DFT results

orthorhombic LaLu₂NbO₇ [Cmcm]
functional: HSE06@PBE
calculated band gap: 5.03 eV

rhombohedral K₂TaNbO₆ [R3m], (112̄0) plane strained biaxially by -3%
functional: PBE
strain energy: 22.78 meV atom⁻¹
half-trace of the in-plane stress tensor (compression negative): -10.14 GPa

monoclinic LiCoF₄ [P2₁/c]
functional: r2SCAN
remark: not the ground state; without LO-TO splitting
ω_max(Γ): 595 cm⁻¹

cubic NbCo [Pm3̄m]
functional: PBEsol
cell volume per atom: 14.0 A^3/atom

hexagonal Ta₂Nb₂MoRuN₆ [P6̄]
functional: LDA
density of states within about 0.4 eV of the Fermi energy: 0.557 states/eV per atom

orthorhombic Y₂Ga₃N₅ [Immm]
functional: r2SCAN
min. optical phonon freq. at Γ (imag. as negative): -333.3 cm⁻¹

trigonal Ga₂AlBAs₄ [P3m1]
functional: PBEsol
E_f: -0.10 eV per atom

GeSi3O8 [Pmmm], +1.6% biaxial strain in the (001) plane
functional: vdW-DF-cx
hole effective mass mh* harmonically averaged over directions: 1.261 m0
strain energy: 9.894 meV atom⁻¹
half-trace of the in-plane stress tensor (compression negative): 11.30 GPa

cubic BaSrZr₂O₆ [Fm3̄m]
functional: LDA
cell volume per atom: 14.1 A^3/atom

Sn3Pb6Si [R3m]
functional: rSCAN
density of states within about 0.2 eV of the Fermi energy: 0.219 states/eV per atom

orthorhombic Nb₂Mo₃Co₃ [Amm2]
functional: WC
remark: doubtful: it includes the strain energy of another functional's geometry
E_f: 0.18 eV per atom

tetragonal CaIrSi₃ [I4mm]
functional: MACE-MPA-0 (machine-learned potential)
E_f: -0.64 eV per atom

rhombohedral Ag₃PS₃ [R3c]
functional: PBEsol
cell volume per atom: 20.1 A^3/atom

tetragonal La₂PtIn₅Ga₅ [I4̄m2]
functional: PBE
cell volume per atom: 24.4 A^3/atom

Pb2TiFeO6 [P4/mmm]
functional: r²SCAN+rVV10
magnetic moment per atom: 0.39 μB per atom

CoNiGe [P3m1]
functional: LDA
density of states within about 0.2 eV of the Fermi energy: 0.785 states/eV per atom
maximum local spin moment: 0.000 μB

tetragonal IrMn [P4/mmm], (001) plane strained biaxially by +1.2%
functional: SevenNet-l3i5 (machine-learned potential)
strain energy: 4.057 meV atom⁻¹
half-trace of the in-plane stress tensor (compression negative): 3.731 GPa

Hf2RuN3 [I4/mmm]
functional: PET-OMat-S (machine-learned potential)
min. optical phonon freq. at Γ (imag. as negative): 63.07 cm⁻¹

cubic Ca₂Pb [Fm3̄m]
functional: GW (G0W0 from PBEsol)
calculated Eg^dir: 1.255 eV
measured: Ca2Pb (PbCl2 type, Pnma): band gap = 0.46 eV

monoclinic KNaH₂Se₂ [Pm]
functional: PBE
crystallographic density Dx: 2.536 g/cm^3
average distance from each atom to its closest neighbor: 1.985 Å
lattice parameter a: 4.344 Å
b lattice parameter: 5.164 Å
cell length c: 6.585 Å
angle β between the conventional lattice vectors a and c: 100.2 °

FeCoB2 [I-4m2], -1.5% biaxial strain in the (001) plane
functional: PBE
calculated band gap: 0.00 eV

trigonal TiO₂ [P3₂21], (0001) plane strained biaxially by -1.6%
functional: GFN1-xTB (tight binding)
min. optical phonon freq. at Γ (imag. as negative): 20.29 cm⁻¹

monoclinic SrHf₅ [P2/m], +0.75% strain applied along the [010] axis
functional: PET-OMAD-S (machine-learned potential)
strain energy: 0.371 meV atom⁻¹
σ (uniaxial, tension positive): 0.681 GPa

Ba2STe [R-3m], +0.75% biaxial strain in the (0001) plane
functional: PBEsol
min. optical phonon freq. at Γ (imag. as negative): 71.58 cm⁻¹
average high-frequency dielectric constant: 5.788
zero-frequency electronic refractive index (directional average): 2.406

Mg2WB6 [P6/mmm]
functional: PBEsol
E_f: -0.22 eV per atom

rhombohedral LiGaS₂ [R3m]
functional: PBEsol
crystallographic density Dx: 2.977 g/cm^3
average distance from each atom to its closest neighbor: 2.243 Å
lattice parameter a: 3.768 Å
cell length c: 19.16 Å
⟨d⟩ from the S site to its 4 NNs: 2.341 Å
measured: LiGaS2 (Pna21): density = 2.94 g/cm³ (calculated X-ray density)

Ta2O5 [Cmmm], +2.4% uniaxial strain along [010], other dimensions held
functional: PW91
strain energy: 8.691 meV atom⁻¹
σ (uniaxial, tension positive): 8.063 GPa

monoclinic ordered NbAs₀.₅P₁.₅ [Cm]
functional: PBE
E_f: -0.67 eV per atom

C15 TaV2 [Fd-3m], +1.5% uniaxial strain along [001]
functional: PBE
remark: doubtful: the average over energy may be far from the value at the Fermi level itself, and can even change the other way
density of states within about 0.2 eV of the Fermi energy: 1.353 states/eV per atom

rhombohedral RuCoNi₂ [R3m]
functional: PBEsol
crystallographic density Dx: 10.24 g/cm^3
average distance from each atom to its closest neighbor: 2.381 Å
lattice parameter a: 3.994 Å
cell length c: 19.54 Å
d_avg (Ru site to first-shell neighbours): 2.570 Å

CaBr₂, nanosheet
functional: PBE
EA: 2.58 eV

rhombohedral CdMnSe₂ [R3̄m], -1.5% strain applied along the [0001] axis
functional: PBE
density of states within about 0.4 eV of the Fermi energy: 0.139 states/eV per atom
maximum local spin moment: 4.255 μB
strain energy: 1.122 meV atom⁻¹
σ (uniaxial, tension positive): -1.094 GPa